Computed values

[HSE06 with independent particles] Cu2InAlS4 (space group I-4), wavelength: 589: electronic permittivity by independent particles on HSE06's bands = 5.81